Relaxed structures from a DFT study of Te on As's site at the As core of the Frank partial of vacancy type in GaAs (F-43m)

They can include metastable forms and reference structures, such as a clean host or a free molecule. Learned potentials proposed many of the starting structures, and made any amorphous part.

The defect in the dipole's cell (As307Ga308Te, net moment 1 μB), relaxed in r2SCAN:
616
Lattice="21.3215 -21.2769 -1.8854 20.0624 21.2769 1.9412 0 0 16.0337" pbc="T T T"
As 23.974 -11.874 0.049
Ga 26.292 -11.037 0.029
As 26.295 -8.58 0.032
Ga 28.541 -7.606 0.009
As 33.071 -7.433 0.035
Ga 7.864 -6.653 0.042
As 28.512 -5.199 0.022
Ga 24.008 -4.542 0.041
As 7.908 -4.187 0.033
Ga 30.555 -3.873 0.035
Ga 10.282 -3.653 -0.038
Ga 3.35 -2.974 0.028
As 24.099 -2.109 0.039
Ga 29.539 -1.694 0.038
Ga 26.361 -1.223 0.022
As 3.489 -0.484 0.041
As 37.709 -0.352 0.048
As 19.106 -18.342 0.089
Ga 21.492 -17.579 0.092
As 21.585 -15.117 0.071
Ga 23.942 -14.337 0.062
Ga 16.948 -14.101 0.075
As 17.004 -11.636 0.069
Ga 19.349 -10.948 0.063
Ga 12.432 -10.41 0.076
As 19.38 -8.498 0.061
As 12.448 -7.957 0.086
Ga 21.702 -7.753 0.051
Ga 14.814 -7.392 0.058
Ga 35.278 -6.248 0.054
As 21.708 -5.308 0.052
As 14.846 -4.961 0.059
Ga 17.19 -4.327 0.065
As 35.281 -3.726 0.05
Ga 37.639 -2.847 0.055
As 17.241 -1.908 0.089
Ga 19.555 -1.172 0.068
Ga 12.695 -0.598 0.101
Ga 14.95 2.119 0.216
As 12.591 1.741 0.856
Ga 9.488 7.613 1.823
As 7.373 6.207 1.942
As 14.105 7.678 1.928
As 9.535 10.064 1.884
Ga 11.692 11.361 1.919
Ga 27.463 -14.278 2.043
As 27.48 -11.778 2.042
Ga 29.688 -10.599 2.024
As 29.762 -8.141 2.036
Ga 25.153 -7.764 2.039
Ga 31.894 -6.767 2.044
As 25.152 -5.313 2.041
Ga 27.41 -4.381 2.026
As 31.889 -4.26 2.041
As 4.482 -3.866 2.034
Ga 34.056 -2.926 2.048
As 27.725 -1.951 2.03
Ga 22.991 -1.248 2.047
As 34.066 -0.301 2.04
Ga 4.79 0.29 2.033
Ga 38.948 0.455 2.05
Ga 31.874 0.995 2.03
As 22.987 1.178 2.045
Ga 25.294 1.953 2.033
As 4.955 2.801 2.011
As 32.158 3.476 2.021
Ga 34.542 4.031 2.022
As 25.301 4.359 2.023
As 18.541 4.524 2.046
Ga 27.647 4.923 2.02
Ga 20.828 5.301 2.027
As 34.654 6.517 2.011
As 27.727 7.355 2.005
As 20.848 7.74 1.995
Ga 30.105 7.857 2.007
Ga 23.162 8.475 1.998
Ga 16.349 8.595 1.968
As 30.127 10.312 1.998
As 23.188 10.917 1.983
As 16.314 11.037 1.951
Ga 25.528 11.593 1.988
Ga 18.619 11.869 1.966
As 25.561 14.038 1.977
As 18.638 14.324 1.955
Ga 20.977 15.099 1.966
As 21.041 17.56 1.957
As 22.675 -18.41 2.101
Ga 17.938 -17.489 2.092
As 25.124 -15.149 2.067
As 18.065 -15.011 2.079
Ga 20.425 -14.276 2.076
As 20.482 -11.813 2.066
As 13.55 -11.34 2.069
Ga 22.818 -11.044 2.056
Ga 15.901 -10.717 2.072
As 22.844 -8.586 2.052
As 15.924 -8.267 2.073
As 8.96 -7.581 2.053
Ga 18.27 -7.621 2.066
Ga 11.31 -6.978 2.063
As 18.293 -5.184 2.07
As 11.326 -4.499 2.066
Ga 20.607 -4.453 2.059
Ga 13.732 -4.118 2.066
Ga 6.867 -3.232 2.061
As 20.685 -2.017 2.062
As 13.704 -1.722 2.078
Ga 16.08 -1.074 2.082
As 7.111 -0.736 2.082
As 16.253 1.318 2.091
Ga 18.521 2.094 2.063
Ga 7.323 3.659 2.145
Ga 14.018 5.283 2.139
As 11.595 4.796 2.55
As 12.745 1.501 3.373
As 10.87 6.915 3.684
Ga 12.916 8.307 3.914
As 12.899 10.735 3.927
As 15.151 14.259 3.945
As 17.502 17.601 3.948
As 19.964 20.874 3.947
Ga 26.278 -11.034 4.046
As 26.284 -8.575 4.047
As 12.452 -7.945 4.044
Ga 28.513 -7.571 4.031
As 33.076 -7.454 4.045
As 28.497 -5.175 4.04
Ga 24.012 -4.544 4.048
Ga 30.552 -3.87 4.042
As 35.28 -3.73 4.049
Ga 3.346 -2.972 4.031
Ga 29.537 -1.691 4.02
Ga 26.364 -1.227 4.046
As 3.483 -0.486 4.008
Ga 1.151 0.393 3.998
As 30.534 0.502 4.038
Ga 35.359 0.518 4.036
As 26.396 1.152 4.046
Ga 15.04 2.119 4.026
As 35.618 3.048 4.03
Ga 3.742 3.649 4
As 28.737 4.116 4.043
As 21.916 4.451 4.039
Ga 31.125 4.477 4.037
Ga 24.222 5.189 4.044
As 31.214 6.933 4.017
Ga 33.577 7.478 4.018
As 24.274 7.618 4.002
As 17.444 7.782 3.991
Ga 26.613 8.269 3.988
Ga 19.739 8.584 4.001
As 26.644 10.702 3.987
As 19.749 11.031 3.977
Ga 29.018 11.239 3.998
Ga 15.14 11.784 3.954
Ga 22.074 11.786 3.984
As 22.113 14.24 3.974
Ga 24.464 14.943 3.983
Ga 17.469 15.132 3.957
Ga 19.869 18.397 3.957
As 19.105 -18.343 4.1
Ga 21.491 -17.583 4.105
As 21.583 -15.119 4.083
Ga 23.94 -14.342 4.074
Ga 16.946 -14.106 4.081
As 23.965 -11.876 4.062
As 17.004 -11.642 4.073
Ga 19.349 -10.949 4.07
Ga 12.44 -10.398 4.059
As 19.382 -8.499 4.068
Ga 21.704 -7.755 4.059
Ga 14.814 -7.372 4.083
Ga 7.865 -6.664 4.065
Ga 35.278 -6.256 4.059
As 21.711 -5.31 4.06
As 14.838 -4.934 4.094
Ga 17.188 -4.324 4.076
As 7.905 -4.199 4.075
Ga 37.638 -2.848 4.063
As 24.101 -2.111 4.052
As 17.243 -1.904 4.068
Ga 19.556 -1.166 4.057
Ga 12.702 -0.783 4.133
As 37.708 -0.352 4.052
As 19.558 1.264 4.093
Ga 21.858 2.017 4.051
As 8.562 2.598 4.068
As 15.182 4.512 4.098
Ga 17.442 5.349 4.052
Ga 10.27 -3.66 4.169
Ga 8.244 0.083 4.156
Ga 11.044 3.103 4.237
As 10.349 -1.239 4.813
Ga 28.612 1.827 4.8
Ga 9.563 7.347 5.8
As 9.603 9.894 5.837
As 7.356 6.15 5.903
As 14.003 7.536 5.945
Ga 11.69 11.328 5.929
Ga 27.497 -14.306 6.046
As 27.493 -11.799 6.036
Ga 29.719 -10.654 5.96
As 29.775 -8.177 6.006
Ga 31.892 -6.769 6.04
Ga 27.406 -4.369 6.047
As 31.888 -4.258 6.046
As 4.466 -3.86 6.041
As 27.743 -1.943 6.046
As 34.126 -0.333 6.048
Ga 4.661 0.33 6.029
Ga 31.933 0.873 6.039
Ga 25.221 1.913 6.04
As 4.951 2.815 5.998
As 32.155 3.411 6.029
Ga 7.374 3.6 6.031
Ga 34.527 4.022 6.033
As 25.344 4.34 6.029
Ga 27.673 5.059 6.025
Ga 20.813 5.291 6.046
As 34.652 6.508 6.024
As 27.713 7.455 6.012
As 20.861 7.732 6.001
Ga 30.109 7.878 6.015
Ga 16.258 8.522 5.986
Ga 23.172 8.476 6.005
As 30.136 10.329 6.006
As 23.19 10.916 5.991
As 16.287 10.985 5.965
Ga 25.534 11.575 5.998
Ga 18.595 11.844 5.977
As 25.564 14.026 5.99
As 18.627 14.306 5.965
Ga 20.968 15.09 5.974
As 21.036 17.553 5.963
As 22.688 -18.408 6.111
Ga 17.933 -17.488 6.1
As 25.14 -15.15 6.074
As 18.061 -15.009 6.088
Ga 20.421 -14.275 6.084
As 20.479 -11.812 6.076
As 13.541 -11.321 6.075
Ga 22.813 -11.041 6.066
Ga 15.9 -10.73 6.077
As 22.841 -8.583 6.063
As 15.926 -8.286 6.075
Ga 25.149 -7.757 6.051
As 8.978 -7.591 6.066
Ga 18.269 -7.627 6.074
Ga 11.361 -7.1 6.074
As 25.151 -5.307 6.054
As 18.291 -5.192 6.076
As 11.411 -4.671 6.08
Ga 20.603 -4.459 6.065
Ga 13.744 -4.01 6.099
Ga 6.833 -3.183 6.063
Ga 34.07 -2.944 6.054
As 20.659 -2.025 6.068
As 13.849 -1.563 6.143
Ga 22.97 -1.259 6.055
Ga 16.199 -1.03 6.088
As 6.914 -0.653 6.084
Ga 38.955 0.453 6.06
As 22.942 1.167 6.052
As 16.05 1.373 6.135
Ga 18.385 2.11 6.082
As 18.514 4.535 6.076
Ga 13.9 5.087 6.077
As 12.11 3.442 6.38
As 10.375 -1.192 7.342
Ga 28.612 1.829 7.273
As 10.714 6.88 7.85
Ga 12.835 8.221 7.938
As 12.88 10.679 7.937
Ga 26.289 -11.034 8.042
As 26.292 -8.577 8.048
Ga 28.537 -7.604 8.023
As 33.071 -7.442 8.049
As 28.51 -5.197 8.038
As 7.915 -4.181 8.048
Ga 10.278 -3.624 7.98
Ga 3.352 -2.963 8.045
Ga 26.361 -1.221 8.04
Ga 8.317 0.199 7.965
Ga 1.156 0.395 8.033
As 30.533 0.502 8.038
As 26.397 1.157 8.035
As 8.594 2.817 8.039
As 35.617 3.046 8.037
Ga 3.765 3.649 8.001
As 28.737 4.122 8.013
As 21.927 4.448 8.043
Ga 31.126 4.478 8.018
Ga 24.229 5.188 8.017
As 31.214 6.934 8.017
Ga 33.574 7.491 8.022
As 24.273 7.617 8.014
As 17.452 7.781 7.985
Ga 26.613 8.267 8.034
Ga 19.746 8.582 7.994
As 26.642 10.698 8.013
As 19.752 11.03 7.982
Ga 29.016 11.234 8.012
Ga 15.115 11.767 7.959
Ga 22.076 11.787 7.991
As 22.111 14.242 7.98
As 15.144 14.251 7.953
Ga 24.461 14.947 7.987
Ga 17.464 15.13 7.964
As 17.502 17.601 7.956
Ga 19.874 18.4 7.966
As 19.986 20.877 7.958
As 19.103 -18.342 8.105
Ga 21.487 -17.578 8.104
As 21.584 -15.116 8.086
Ga 23.941 -14.337 8.073
Ga 16.948 -14.101 8.092
As 23.972 -11.874 8.065
As 17.004 -11.637 8.086
Ga 19.349 -10.948 8.08
Ga 12.434 -10.411 8.091
As 19.381 -8.498 8.078
As 12.451 -7.957 8.101
Ga 21.702 -7.753 8.069
Ga 14.816 -7.391 8.074
Ga 7.868 -6.65 8.059
Ga 35.275 -6.254 8.069
As 21.708 -5.308 8.07
As 14.847 -4.958 8.076
Ga 24.008 -4.542 8.058
Ga 17.192 -4.326 8.083
Ga 30.553 -3.873 8.05
As 35.279 -3.73 8.066
Ga 37.636 -2.849 8.071
As 24.099 -2.109 8.057
As 17.242 -1.907 8.106
Ga 29.538 -1.693 8.053
Ga 19.557 -1.172 8.085
Ga 12.694 -0.591 8.114
As 3.492 -0.477 8.058
As 37.706 -0.353 8.064
Ga 35.358 0.516 8.06
As 19.565 1.258 8.054
Ga 21.863 2.015 8.057
Ga 10.72 4.374 8.148
As 15.111 4.525 8.12
Ga 17.389 5.351 8.082
Ga 14.948 2.121 8.236
As 12.59 1.744 8.896
Ga 9.479 7.581 9.807
As 14.098 7.664 9.941
As 9.538 10.039 9.892
Ga 11.689 11.347 9.93
Ga 27.461 -14.276 10.038
Ga 29.688 -10.601 10.024
As 29.762 -8.143 10.045
Ga 27.409 -4.381 10.043
As 4.501 -3.846 10.047
As 27.725 -1.95 10.047
As 7.162 -0.672 10.042
Ga 4.809 0.307 10.036
Ga 31.874 0.995 10.047
As 4.968 2.811 10.018
As 32.158 3.475 10.038
Ga 7.373 3.609 10.012
Ga 34.542 4.031 10.039
As 25.303 4.359 10.041
Ga 27.648 4.923 10.037
Ga 20.828 5.302 10.043
As 7.368 6.187 9.95
As 34.654 6.516 10.028
As 27.728 7.355 10.022
As 20.85 7.741 10.011
Ga 30.107 7.854 10.024
Ga 23.164 8.477 10.014
Ga 16.343 8.589 9.982
As 30.13 10.308 10.015
As 23.191 10.92 9.999
As 16.311 11.031 9.967
Ga 25.531 11.597 10.005
Ga 18.617 11.867 9.982
As 25.565 14.045 9.994
As 18.639 14.323 9.972
Ga 20.979 15.101 9.983
As 21.043 17.561 9.974
As 22.671 -18.41 10.112
Ga 17.938 -17.49 10.109
As 25.122 -15.149 10.08
As 18.065 -15.011 10.096
Ga 20.426 -14.277 10.092
As 20.482 -11.813 10.083
As 27.479 -11.777 10.052
As 13.551 -11.342 10.085
Ga 22.818 -11.044 10.072
Ga 15.902 -10.717 10.089
As 22.843 -8.586 10.07
As 15.925 -8.267 10.089
Ga 25.153 -7.764 10.056
As 8.964 -7.585 10.065
Ga 18.271 -7.621 10.083
Ga 11.312 -6.977 10.074
Ga 31.893 -6.766 10.055
As 25.152 -5.314 10.059
As 18.294 -5.185 10.088
As 11.327 -4.496 10.075
Ga 20.608 -4.453 10.077
As 31.888 -4.26 10.055
Ga 13.732 -4.114 10.082
Ga 6.89 -3.184 10.053
Ga 34.055 -2.926 10.063
As 20.685 -2.017 10.08
As 13.703 -1.718 10.091
Ga 22.992 -1.249 10.065
Ga 16.08 -1.072 10.099
As 34.066 -0.301 10.057
Ga 38.947 0.455 10.065
As 22.987 1.178 10.062
As 16.251 1.32 10.111
Ga 25.294 1.953 10.05
Ga 18.52 2.095 10.079
As 18.541 4.525 10.061
Ga 13.996 5.27 10.145
As 11.571 4.755 10.547
As 12.741 1.501 11.418
As 10.864 6.896 11.678
Ga 12.912 8.295 11.926
As 12.897 10.726 11.94
Ga 28.516 -7.574 12.044
Ga 3.347 -2.972 12.041
Ga 29.537 -1.692 12.036
As 3.485 -0.485 12.008
Ga 1.152 0.393 12.007
Ga 15.039 2.12 12.048
As 8.563 2.597 12.027
As 35.618 3.048 12.048
Ga 3.735 3.65 11.994
As 31.214 6.932 12.035
Ga 33.578 7.477 12.035
As 24.274 7.618 12.019
As 17.445 7.784 12.005
Ga 26.614 8.269 12.004
Ga 19.741 8.586 12.015
As 26.645 10.702 12.003
As 19.752 11.035 11.993
Ga 29.02 11.236 12.014
Ga 15.138 11.78 11.97
Ga 22.078 11.793 12
As 22.121 14.249 11.989
As 15.15 14.256 11.96
Ga 24.474 14.958 12
Ga 17.468 15.131 11.973
As 17.501 17.6 11.964
Ga 19.868 18.397 11.972
As 19.962 20.874 11.961
As 19.107 -18.343 12.117
Ga 21.493 -17.583 12.12
As 21.584 -15.12 12.1
Ga 23.94 -14.341 12.086
Ga 16.946 -14.107 12.098
As 23.966 -11.877 12.079
As 17.004 -11.642 12.09
Ga 26.28 -11.037 12.06
Ga 19.349 -10.949 12.088
Ga 12.44 -10.401 12.073
As 26.286 -8.578 12.063
As 19.382 -8.5 12.085
As 12.452 -7.949 12.055
Ga 21.704 -7.755 12.076
Ga 14.814 -7.372 12.099
As 33.075 -7.448 12.057
Ga 7.864 -6.666 12.07
Ga 35.278 -6.252 12.072
As 21.712 -5.31 12.078
As 28.498 -5.177 12.055
As 14.837 -4.935 12.109
Ga 24.012 -4.545 12.066
Ga 17.187 -4.324 12.093
As 7.905 -4.202 12.066
Ga 30.553 -3.871 12.057
As 35.28 -3.728 12.065
Ga 37.638 -2.847 12.078
As 24.101 -2.111 12.07
As 17.24 -1.904 12.085
Ga 19.554 -1.166 12.074
Ga 26.365 -1.228 12.063
Ga 12.697 -0.792 12.149
As 37.708 -0.351 12.069
As 30.535 0.501 12.056
Ga 35.359 0.518 12.052
As 26.397 1.151 12.063
As 19.559 1.264 12.109
Ga 21.858 2.017 12.067
As 28.738 4.115 12.061
As 15.175 4.515 12.104
As 21.915 4.451 12.055
Ga 31.125 4.476 12.055
Ga 24.222 5.19 12.061
Ga 17.437 5.351 12.063
Ga 10.271 -3.669 12.178
Ga 8.251 0.081 12.157
Ga 11.04 3.118 12.28
As 10.346 -1.256 12.82
Ga 28.612 1.826 12.817
Ga 9.572 7.361 13.784
As 9.598 9.907 13.843
Ga 7.298 3.645 13.882
As 7.353 6.17 13.911
Ga 11.69 11.336 13.937
Ga 29.721 -10.653 13.974
As 29.776 -8.176 14.021
As 6.88 -0.716 14.041
Ga 4.649 0.31 14.037
As 4.926 2.805 14.002
As 32.155 3.411 14.047
As 25.343 4.34 14.046
Ga 27.673 5.058 14.042
As 34.652 6.508 14.042
As 14.01 7.55 13.962
As 27.713 7.454 14.029
As 20.86 7.732 14.016
Ga 30.109 7.878 14.032
Ga 16.265 8.529 14
Ga 23.171 8.476 14.021
As 30.135 10.329 14.023
As 23.189 10.916 14.006
As 16.29 10.991 13.981
Ga 25.534 11.574 14.012
Ga 18.598 11.847 13.992
As 25.563 14.025 14.005
As 18.629 14.309 13.98
Ga 20.97 15.092 13.988
As 21.038 17.555 13.977
As 22.692 -18.409 14.129
Ga 17.936 -17.488 14.117
As 25.139 -15.149 14.092
As 18.062 -15.009 14.105
Ga 20.422 -14.275 14.101
Ga 27.492 -14.308 14.066
As 20.48 -11.812 14.093
As 27.496 -11.801 14.053
As 13.54 -11.32 14.092
Ga 22.815 -11.042 14.083
Ga 15.899 -10.73 14.094
As 22.843 -8.584 14.081
As 15.925 -8.286 14.092
Ga 25.151 -7.76 14.068
As 8.974 -7.589 14.078
Ga 18.268 -7.627 14.09
Ga 11.36 -7.111 14.087
Ga 31.893 -6.768 14.055
As 25.152 -5.309 14.071
As 18.29 -5.192 14.093
As 11.41 -4.688 14.089
Ga 20.603 -4.459 14.082
Ga 27.409 -4.373 14.063
As 31.888 -4.257 14.062
Ga 13.74 -4.016 14.116
As 4.451 -3.879 14.054
Ga 6.819 -3.231 14.056
Ga 34.071 -2.943 14.071
As 20.658 -2.025 14.085
As 27.744 -1.946 14.063
Ga 22.969 -1.259 14.072
Ga 16.194 -1.032 14.106
As 34.126 -0.332 14.065
Ga 38.957 0.453 14.075
Ga 31.933 0.873 14.056
As 22.942 1.167 14.068
Ga 25.221 1.912 14.057
Ga 18.386 2.11 14.098
Ga 34.527 4.022 14.051
As 18.509 4.536 14.089
Ga 13.918 5.103 14.093
Ga 20.809 5.291 14.061
As 13.843 -1.571 14.16
As 16.053 1.372 14.152
As 12.12 3.479 14.418
Ga 28.612 1.828 15.29
As 10.379 -1.236 15.354
As 10.733 7.038 15.864
Ga 8.23 -0.057 15.992
Te 8.661 2.767 16.04
Ga 3.766 3.654 16.02
As 28.736 4.122 16.03
Ga 31.125 4.478 16.035
Ga 24.227 5.188 16.033
As 31.213 6.935 16.034
Ga 33.573 7.492 16.039
As 24.271 7.617 16.031
As 17.452 7.783 16.003
Ga 12.878 8.292 15.955
Ga 19.746 8.581 16.011
As 12.894 10.728 15.952
As 26.64 10.697 16.029
As 19.75 11.028 15.999
Ga 29.012 11.235 16.027
Ga 15.13 11.792 15.975
Ga 22.073 11.782 16.007
As 22.105 14.235 15.996
As 15.15 14.269 15.969
Ga 24.453 14.934 16.003
Ga 17.47 15.138 15.98
As 17.506 17.607 15.972
Ga 19.878 18.403 15.981
As 19.99 20.88 15.971
Ga 1.156 0.393 16.05
As 30.533 0.502 16.055
Ga 35.359 0.517 16.077
As 26.397 1.156 16.051
As 19.565 1.258 16.071
Ga 21.863 2.015 16.073
As 35.618 3.046 16.055
As 21.924 4.448 16.058
As 15.116 4.526 16.141
Ga 17.392 5.352 16.1
Ga 26.611 8.266 16.05
Ga 10.86 4.624 16.16
